compound, space group, theory, field gradient Vzz (In) [×10²¹ V/m²], field gradient's asymmetry (In), quadrupole coupling size (In) [MHz], highest NQR line (In) [MHz]
Ag2InSe3, Cc, r2SCAN+rVV10, -3.61, 0.92, 67.4, 10.4